YGe2TaO6 (Fm-3m), on the lattice of ScGe2TaO6 by DFT-LDA => effective mass of electrons 0.27 mₑ